Simulation summary

formula  symmetry  system  theory  remark  result
reaction Ni(EtCp)* → Ni* + (EtCp)* on Al-terminated NiAl(100)  -  -  harmonic transition-state theory on optB88-vdW//rev-vdW-DF2  the same calculation in rev-vdW-DF2 missed its lab check on barriers  log10 of the rate constant of the forward reaction in s⁻¹ at 200 °C 0.3; log10 of the rate constant of the forward reaction in s⁻¹ at 300 °C 2.4; log10 of the rate constant of the forward reaction in s⁻¹ at 400 °C 3.8; log10 of the reverse rate constant in s⁻¹ at 300 °C, per site at unit coverages 0.9
aqueous cleavage of the Si-O bond of the silicon oxynitride cluster model Si(NH$_{2}$)$_{3}$-OSiH$_{3}$ by two HF  -  with 3 extra water molecules treated explicitly, 1 mol L⁻¹ preassembled etchant, via an associative pathway  LC-ωPBE-D3(BJ)/SMD//B3LYP-D4  this method missed its lab check; probably overstates the barrier, as another protonated group would leave first  ΔG‡ at 25 °C (maximum rise in G from the reactants or any prior minimum) 78.9 kJ/mol; base-10 logarithm of the per-bond Eyring rate in s⁻¹ at 25 °C and a pre-associated etchant concentration of 1 mol L⁻¹ -1.0
*HCOOH → *COOH + *H on CO*-precovered Ru(0001), 5.9 CO* nm⁻²  -  simulation cell of 1.02 nm² in the surface plane  optB88-vdW//rev-vdW-DF2  the same calculation in rev-vdW-DF2 missed its lab check on clean surfaces' barriers; the barrier may be too high, as the path starts above the reactants' lowest state  activation barrier relative to the adsorbed reactant 0.52 eV; E$_{a}$ of the reverse step, with the products adsorbed apart as the reference 1.06 eV; transition-state destabilization relative to the clean surface, both energies referenced to the gas (positive = less stable) 0.11 eV
freestanding rutile-type SnO$_{2}$ (P42/mnm) nanosheet with (110) faces and a thickness of 4 cation layers  -  2×1 slab, both faces treated alike, 1 × (2 N substituting 3 O) per face, per 43 Å² cell  r2SCAN+rVV10  not checked against measurements  interlayer relaxation between cation layers 1 and 2 relative to the bulk (numbered from the surface, averaged over both faces) 0.2 %; interlayer relaxation between cation layers 2 and 3 relative to the bulk (numbered from the surface, averaged over both faces) 0.2 %
single-layer MoS$_{2}$ loaded with 2.9 nm⁻² of added F  -  recoil ejection of S2MoF3 from the surface, whole S$_{2}$MoF$_{3}$ group kicked along the outward surface normal, 2 S–Mo bonds to the surface, group's S atom 3.93 Å below the topmost atom, 1.40 nm² cell, 0 K  r²SCAN  not checked against measurements  energy cost of removing a neutral S$_{2}$MoF$_{3}$ group with both fragment and surface held rigid 3.04 eV
Hf adatom on free-standing 1H-MoSe$_{2}$ monolayer with a MoSe_6 vacancy, one Mo removed with all six nearest Se  -  -  HSE06+rVV10 on r2SCAN+rVV10 geometries  the same calculation in r2SCAN+rVV10 missed its lab check; the empty opening is metastable  adsorption energy at the most stable site, relative to the isolated atom (positive = bound) 9.17 eV; penetration transition-state energy vs. free atom -8.57 eV; energy of the lowest-energy site referenced to the adatom on the pristine sheet -6.96 eV; energy change from an adatom on the pristine sheet to the transition state for crossing the sheet -6.36 eV
Ni (nickel)  Fm$\bar{3}$m, #225  free-standing (110) slab, 0.49 nm thick,, conduction along [001] at 300 K, 4 atomic planes thick  r2SCAN on rescaled PBEsol geometries  not checked against measurements  ballistic conductance per unit width G/W 8.39 G₀/nm; ballistic conductance normalised to cross-sectional area 1.32 ×10¹⁵ S/m²; ballistic conductance per area normalized to the bulk value 0.786; σ/σ$_{bulk}$ (same constant τ) 0.814; relative contribution of the majority spin channel to the total ballistic conductance 42 %
single Ga atom on free-standing monolayer 1H-WS$_{2}$ with one S of the top layer substituted by O  -  adatom site after deposition from below  r2SCAN+rVV10  the spin state depends on the k-mesh  Hirshfeld spin moment of Ga 0.00 μB; total spin magnetic moment 1 μB
TaCl5 adsorbed on hydroxylated wurtzite ZnO(0001), with 5.6 bridging OH per nm²  -  coverage 0.92 per nm², reacted: split into TaCl4 (on O and Zn) and Cl (on Zn), 1 Ta-Cl bond opened  RPBE-D3//r2SCAN+rVV10  not checked against measurements; the slab has an unscreened polarization field; other products may be lower  reactive adsorption energy from the gas (negative if exothermic) -4.59 eV
*CH$_{3}$CH$_{2}$I → *C$_{2}$H$_{5}$ + *I on CO*-precovered Ir(111), 7.8 CO* nm⁻²  -  simulation cell of 1.03 nm² in the surface plane  harmonic transition-state theory on RPBE//rev-vdW-DF2  the layer rearranges into a higher form than its reference, and a lower one may exist; the barrier may be too high, as the path starts above the reactants' lowest state; further bonds break past the saddle  log10 of the reverse rate constant in s⁻¹ at 300 °C, per site at unit coverages 1.7
tetragonal P42/nmc ZrO$_{2}$ with Ho substituting 12.5% of the cation sites and charge-compensating vacancies on 3.12% of the O sites  -  fully relaxed, single Zr$_{28}$Ho$_{4}$O$_{62}$ SQS  PBEsol  not checked against measurements  shortest axis of the pseudocubic unit cell 5.111 angstrom; b$_{pc}$ (a$_{pc}$ ≤ b$_{pc}$ ≤ c$_{pc}$) 5.113 angstrom; long-axis lattice parameter of the pseudocubic cell 5.139 angstrom
Pca2₁ ZrO$_{2}$ with Sc on 6.25% and V on 6.25% of the cation sites  -  unstressed, a single quasi-random Zr$_{28}$Sc$_{2}$V$_{2}$O$_{64}$ supercell, uniform P reversal in which polar and spacer layers trade places  r2SCAN+rVV10  -  transition-state volume per cation 33.84 Å^3; calculated band-gap energy (at the transition state) 2.39 eV
a-GaZnO (Ga:Zn = 2:1)  -  O atom (neighbours Ga at 1.90 Å (which has 4 O), Ga at 1.90 Å (4 O), Ga at 1.95 Å (4 O); 2.37 Å from the defect) at an O vacancy (charge +2; the missing O was bonded to 2 Ga and 2 Zn; nearest metals Ga at 2.2 Å, Zn at 2.4 Å, Ga at 2.4 Å, Zn at 2.7 Å and Zn at 2.8 Å)  HSE06 ΔSCF on r2SCAN geometries  not checked against measurements; a learned potential made the glass; without the cell's charged background, about 0.2 eV higher per unit of positive charge  O 1s binding energy relative to the average for oxygen in the defect-free film 0.63 eV
W(001)/o-Hf$_{0.5}$Zr$_{0.5}$O$_{2}$/W(001) capacitor with an excess of 6.0 O/nm²  -  C on O's site (in the electrode's outer plane that the polarization points towards; nearest its centre are C at 0.0 Å, W at 1.9 Å and W at 1.9 Å) in a stack  PBEsol on r2SCAN geometries  atoms' shifts narrowly missed their lab check; one small model of the interface; the stack has a lower, rebuilt form; atoms move off their sites  change in initial-state O 1s binding energy caused by the defect at one atom 3.4 Å from its centre 0.61 eV; change in initial-state Zr 3d binding energy caused by the defect at one atom 3.4 Å from its centre 0.41 eV; initial-state W 4f core-electron binding energy shift (ΔCEBE) induced by the defect on one atom lying 3.5 Å from its centre, the lower in value of 2 classes at that radius -0.04 eV; defect-induced ΔE$_{B}$(W 4f) (initial state, averaged over 2 atoms 3.5 Å from the defect center, higher of 2 distinct values there) 0.07 eV; initial-state W 4f core-electron binding energy shift (ΔCEBE) induced by the defect on one atom lying 3.6 Å from its centre, the lower in value of 2 classes at that radius 0.03 eV; initial-state W 4f core-level shift (CLS) in binding energy due to the defect for a single atom at 3.6 Å from its centre (higher in value of 2 inequivalent sites there) 0.13 eV
cubic Y2O3  Ia-3  Ca on Y's site, on the Y site with 6 O neighbours at a mean 2.28 Å, net spin 2 μB at charge +1 and 1 μB at charge 0  DD-r2SCAN  the same atoms are lower as another defect; such values missed their lab check  E$_{em}$ for electron capture at q = +1 (vertical, if radiative) 4.30 eV
ZrC (zirconium carbide)  Fm$\bar{3}$m, #225  Zn impurity, chemical-potential range limited by precipitation of the pure elements or by vacancies forming spontaneously, without other compounds as competing phases  r²SCAN  not checked against measurements  activation energy for interstitial diffusion at equilibrium under Zr-rich conditions, referenced to the most stable site 4.90 eV; activation energy for interstitial diffusion at equilibrium under C-rich conditions, referenced to the most stable site 3.76 eV
gaseous SiH2(AsH3)  -  name: (arsine)dihydridosilicon  binary-encounter-Bethe (BEB) theory on G0W0 levels//ωB97X-D3(BJ)  not checked against measurements  electron-impact total ionization cross section (TICS) at 10 eV 0.688 Å²; electron-impact total ionization cross section (TICS) at 12 eV 1.57 Å²; electron-impact total ionization cross section (TICS) at 15 eV 3.27 Å²; electron-impact total ionization cross section (TICS) at 20 eV 6.03 Å²; electron-impact total ionization cross section (TICS) at 30 eV 9.18 Å²; electron-impact total ionization cross section (TICS) at 50 eV 10.7 Å²
amorphous mixed oxide of indium, gallium and zinc in the atomic proportions 1:2:1  -  Ga atom (bonded to 5 O; 3.95 Å from the defect) at interstitial H (charge -1; as H on metal; nearest metals Zn at 1.6 Å, Ga at 1.8 Å, Ga at 2.6 Å, Ga at 3.2 Å and In at 3.2 Å)  r²SCAN  such values missed their lab check; a learned potential made the glass; usually not the lowest form at this charge; includes a lasting rearrangement of the glass  ⁷¹Ga quadrupolar coupling constant C_Q -17.9 MHz; quadrupolar asymmetry 0.74
amorphous mixed oxide of indium, gallium and zinc in the atomic proportions 5:1:6  -  O atom (bonded to 2 In, 1 Ga and 1 Zn; to 1 In, 1 Ga and 1 Zn without the defect; 3.23 Å from the defect) at interstitial H (charge -1; as a hydroxyl; nearest metals In at 2.6 Å, In at 2.6 Å, In at 2.6 Å, Ga at 2.7 Å and Zn at 2.9 Å)  r²SCAN  not checked against measurements; a learned potential made the glass; it may ionize in a larger cell; metals trap two of the electrons, and in HSE06 such forms are almost never as stable as charge +1; includes a lasting rearrangement of the glass; without the cell's charged background, about 0.2 eV higher per unit of positive charge; with the core hole its sign may differ  O 1s binding energy shift in the initial-state approximation, relative to the O mean in the pristine film -0.06 eV; initial-state O 1s core-level binding energy shift relative to the same atom in the defect-free structure 0.24 eV
SiCH₃ on Si/Ti-terminated Ti₅Si₃(0001)  -  -  optB88-vdW//rev-vdW-DF2  the same calculation in rev-vdW-DF2 missed its lab check; the program warned about an electronic state  formation energy referenced to gas-phase CH$_{4}$, SiH$_{4}$ and H$_{2}$ -0.54 eV
otherwise H-covered Si(001)-(2×1) with SB steps (nonrebonded)  -  reaction Ga(CH3)3(g) → Ga(CH3)2* + CH3* (dissociative adsorption) at two neighbouring atoms of a step's edge (bare Si and bare Si), 4.73 nm² slab cell  RPBE//r2SCAN+rVV10  not checked against measurements  reaction energy relative to the separated reactants -1.76 eV
4H-silicon carbide  -  $\mathrm{Mg_{Si}}$-$\mathrm{Si_{C}}$, cubic-like C and Si lattice sites, q = +2: m$_{tot}$ = 2 μ_B, q = +1: m$_{tot}$ = 1 μ_B, metastable geometry used for q = +1  HSE06  one charge is never the lowest (negative U); it has rearranged away from the named sites  transition level ε(+1/+2) measured from the VBM 2.00 eV; transition level ε(+1/+2) measured down from the CBM 1.14 eV
a-InZnO (In:Zn = 1:5)  -  O atom (bonded to 4 Zn; 3.86 Å from the defect) at an O vacancy holding two H (charge +2; as one H on metal and a hydroxyl; the missing O was bonded to 4 Zn; nearest metals Zn at 1.7 Å, Zn at 2.0 Å, Zn at 2.2 Å, Zn at 2.6 Å and In at 3.1 Å)  r²SCAN  not checked against measurements; a learned potential made the glass; includes a lasting rearrangement of the glass; without the cell's charged background, about 0.2 eV higher per unit of positive charge; with the core hole its sign may differ  O 1s binding energy shift in the initial-state approximation, relative to the O mean in the pristine film 0.13 eV; initial-state O 1s core-level binding energy shift relative to the same atom in the defect-free structure 0.13 eV
(101) surface of α-cristobalite SiO$_{2}$ with 4.9 Q³ silanols/nm²  -  band of the bend of OH bonded to Si (mixed with the Si-O stretch of OH bonded to Si; the 4th highest in wavenumber of 4 such; one mode per cell) at the reacting site after the step O-H* + Si(nPr)(OMe)3 → O-Si(nPr)(OMe)2* + MeOH, lateral cell size 1.6 nm²  r2SCAN+rVV10  not checked against measurements; the product may have lower forms  surface-normal component of the infrared intensity per cell 5.2 km/mol